Calculated properties

SiHCl₃ adsorbed on the Si-terminated TaSi₂(101̄2) surface precovered with 7.9 Si atoms/nm² (1.53 nm² cell) was studied in r2SCAN+rVV10//rev-vdW-DF2 (remark: the same calculation in rev-vdW-DF2 missed its lab check on clean surfaces), where its adsorption energy, with more negative values meaning stronger binding equals -0.48 eV.
F⁻-mediated splitting of VO(OH)₂-OVO(OH)₂ (V₂O₅ model cluster) at its V–O bond under aqueous conditions (3 further explicit waters, etchant at 1 mol/L, a path on which the metal first binds the new group) was studied in ωB97M-V/SMD//B3LYP-D4 (remark: this method missed its lab check; the vibrations don't confirm a saddle; includes the metal's uptake of water; the metal may hold too few waters; forms with a further bridge, which can be much lower, were left out), where its Gibbs free energy change ΔG on going from the separated reactants to the second TS (V–O scission) at 25 °C equals 19.8 kJ/mol.
The Ti_Hf-F_O complex in ferroelectric orthorhombic hafnium(IV) oxide (charge +2, spin 1/2, on the O site with 3 Hf at a mean 2.10 Å, about C1 symmetry, nucleus: Hf with 7 O at 2.02 to 2.33 Å, 2.33 Å from the atom with the most spin) was studied in DD-PBE0 on HSE06 geometries (remark: hardly checked against measurements for such a metal; the electron may be partly the host's own; the isotropic part lacks core polarization), where its isotropic hyperfine coupling constant of ¹⁷⁷Hf equals -6.79 MHz and its ¹⁷⁷Hf dipolar HFC A_dip (A∥ = A_iso + 2A_dip) equals 0.37 MHz.
A C atom (in a molecule with no bond to the surface; bonded to N and 2 C) of intact adsorbed aniline on Ru(0001), with a full layer of H in fcc hollows (coverage 0.99 per nm²) was studied in r2SCAN ΔSCF on r2SCAN+rVV10 geometries (remark: its lab check passed, but had no case like this; a charge-transfer final state, so the main line may lie higher), where its binding energy of the C 1s photoemission line (zero at the Fermi level, calibrated using one measured line) equals 285.27 eV.
An O atom (bonded to 2 In and 1 Zn; 3.94 Å from the defect) at an O vacancy (charge +2; the missing O was bonded to 2 In and 2 Zn; nearest metals Zn at 2.2 Å, In at 2.5 Å, In at 2.6 Å, Zn at 2.7 Å and Zn at 3.1 Å) in amorphous ternary oxide containing indium and zinc in a mole ratio of 1 to 2 was studied in HSE06 on r2SCAN geometries (remark: such values missed their lab check; a learned potential made the glass), where its C_Q (e²qQ/h) of ¹⁷O equals 3.57 MHz.
Interstitial N at the 30° Shockley partial in carbon (C) (Fd3̄m) (Burgers vector 1/6⟨112⟩, line along ⟨110⟩, glide plane (111), core structure: glide set, with its core atoms paired along the line, one defect per 10.1 Å of line) was studied in r²SCAN (remark: not checked against measurements), where its Fermi level above the bulk VBM at which the defect at the core changes between charge states +1 and 0 equals 0.72 eV, its Fermi level above the bulk VBM at which the defect at the core changes between charge states 0 and -1 equals 2.57 eV, its charge transition level ε(+1/0) in the bulk, relative to the VBM equals 0.21 eV and its charge transition level ε(0/-1) in the bulk, relative to the VBM equals 3.47 eV.
Mg on B's site next to Mg on B's site in BN (F-43m) (charge -1, spin 1/2, about C2v symmetry, nucleus: B with 4 N at 1.46 to 1.60 Å, 1.46 Å from the atom with the most spin, mean of 2 alike) was studied in HSE (remark: the sign means little, as η is near 1), where its CQ(¹¹B) equals -0.48 MHz and its asymmetry of the EFG tensor equals 0.95.
Within r2SCAN+rVV10, the etch step CH3F(g) → CH3 (on 3 Re) + F (on 3 Re) (CH3F breaking its C-F bond) on clean Re(0001) (1.05 nm² cell) is found to have a difference in zero-point energy between the transition state and the adsorbed state (TS minus adsorbed) of -0.14 eV, a zero-point correction to the apparent activation barrier, measured from the separated reactants of -0.10 eV, a zero-point energy contribution to the adsorption energy prior to reaction of 0.04 eV and a zero-point vibrational energy correction to the reaction energy, separated reactants to product of -0.09 eV.
An O atom (bonded to 2 Ga at 1.83 to 2.12 Å and 2 Zn at 2.00 to 2.03 Å; 1.8 Å from the defect's centre; 3.8 Å into the amorphous InGaZnO4 from the interface) at an O vacancy (charge +2; 3.9 Å into the amorphous InGaZnO4 from the interface) in a stack of a-Al₂O₃/a-InGaZnO₄ stack was studied in r2SCAN ΔSCF on HSE06 geometries (remark: atoms' shifts narrowly missed their lab check; one small model of the interface; includes a wider rearrangement of the stack; an unsure alignment), where its O 1s core-level shift relative to the same atom in the defect-free structure equals 0.35 eV.
Within r2SCAN molecular dynamics, one impact of a neutral 15 eV Ar atom on H-terminated Si(100)-(2×1) (one H per dimer atom) (incident along the normal, on a line that passes 1.92 Å from Si 1.2 Å below the top and 0.14 Å from Si 2.5 Å below the top, slab at 0 K, depths below the host's highest atom, negative above it) (remark: one trajectory, not a mean) is found to have a ΔE_pot(t = 499.3 fs) of 4.18 eV and a ΔE_pot(t = 541.1 fs) of 5.62 eV.
Ti on Ag's site at the coherent twin boundary on (111) in metallic silver (Ag) (Fm3̄m) was studied in r²SCAN (remark: this method missed its lab check), where its Δγ per 1% of sites (dilute random solution estimate) equals 1.3 mJ/m².
Within HSE, the Zr_Al-Ca_Al complex in aluminium nitride (AlN) (in its lowest form at each charge) (remark: not checked against measurements) is found to have a thermodynamic transition level ε(0/-1) relative to the valence band maximum at a hydrostatic volumetric strain of -1.5% of 5.099 eV, a thermodynamic transition level ε(0/-1) relative to the valence band maximum at a hydrostatic volumetric strain of +1.5% of 5.041 eV, a defect level E(0/-1) − Ev, (001) biaxial strain of -2% of 5.408 eV, a defect level E(0/-1) − Ev, (001) biaxial strain of +2% of 4.748 eV, an ε(0/-1) − E_VBM for the lowest-energy orientation under [100] uniaxial stress at -1% strain of 5.122 eV and an ε(0/-1) − E_VBM for the lowest-energy orientation under [100] uniaxial stress at +1% strain of 4.991 eV.